Simulation summary

Within r2SCAN+D4, AgLiO6V2 (space group R3, No. 146) is found to have a magnetic moment per atom of 0.00 Bohr magnetons per atom. GaGeRh (space group F-43m, No. 216) was studied in PBEsol, where its magnetic moment per atom equals 0.00 Bohr magnetons per atom. Within PBEsol, B4Rh4Sr2Tc (space group Fmmm, No. 69) (remark: the magnetic order is undecided) is found to have a magnetic moment per atom of 0.00 Bohr magnetons per atom. Cs3Cu2LaTe4 (space group C2/m, No. 12) was studied in r2SCAN+rVV10, where its magnetic moment per atom equals 0.00 Bohr magnetons per atom. Within r2SCAN, NaSn4 (space group I4/m) is found to have a magnetic moment per atom of 0.00 Bohr magnetons per atom. Within r2SCAN, Cl3GeLi (space group R3c, No. 161) is found to have a magnetic moment per atom of 0.00 Bohr magnetons per atom. Within r2SCAN, Al2Ca3Si4 (space group P-62m, No. 189) is found to have a magnetic moment per atom of 0.00 Bohr magnetons per atom. KOsInH6 (space group F-43m) was studied in r2SCAN, where its magnetic moment per atom equals 0.00 Bohr magnetons per atom. PtCdIn (space group P4/nmm) was studied in PBE, where its magnetic moment per atom equals 0.00 Bohr magnetons per atom. AsBaHO3 (space group P21/m, No. 11) was studied in r2SCAN, where its magnetic moment per atom equals 0.00 Bohr magnetons per atom. Within r2SCAN, Al7B4Ti (space group P-3m1, No. 164) is found to have a magnetic moment per atom of 0.00 Bohr magnetons per atom. Within r2SCAN+rVV10, BaYTe2 (space group R-3m) is found to have a magnetic moment per atom of 0.00 Bohr magnetons per atom. Na3NbO4 (space group I-42m) was studied in r2SCAN, where its magnetic moment per atom equals 0.00 Bohr magnetons per atom. IOSc (space group Pmmn, No. 59) was studied in r2SCAN+rVV10, where its magnetic moment per atom equals 0.00 Bohr magnetons per atom. Within PBE, As2HMg2Na (space group P4mm, No. 99) is found to have a magnetic moment per atom of 0.00 Bohr magnetons per atom. CeNiBN (space group P4/nmm) was studied in r2SCAN (remark: the magnetic order is undecided), where its magnetic moment per atom equals 0.00 Bohr magnetons per atom. Within r2SCAN, AgGaSe4Zn2 (space group I-42m, No. 121) is found to have a magnetic moment per atom of 0.00 Bohr magnetons per atom. CuPtSn2 (space group P-3m1, No. 164) was studied in r2SCAN, where its magnetic moment per atom equals 0.00 Bohr magnetons per atom. Within r2SCAN, Tl2TeO3 (space group P3) is found to have a magnetic moment per atom of 0.00 Bohr magnetons per atom. Within r2SCAN, AuCsSe (space group Cmcm, No. 63) is found to have a magnetic moment per atom of 0.00 Bohr magnetons per atom. Within r2SCAN, Sr2PdH6 (space group Fmmm) is found to have a magnetic moment per atom of 0.00 Bohr magnetons per atom. Li2O6TeW (space group R3, No. 146) was studied in r2SCAN+rVV10, where its magnetic moment per atom equals 0.00 Bohr magnetons per atom. Sc2TcZn (space group Fm-3m, No. 225) was studied in PBEsol, where its magnetic moment per atom equals 0.00 Bohr magnetons per atom. As2K2Pt (space group Cmmm, No. 65) was studied in r2SCAN+rVV10, where its magnetic moment per atom equals 0.00 Bohr magnetons per atom.